1. gas-phase dissociative electron attachment e⁻ + BH2(SMe) → BH2⁻ + SMe: ωB97M-V//ωB97X-D3(BJ) (remark: not checked against measurements; a ground state's spin is unsure) 0 K thermochemical threshold energy 4.54 eV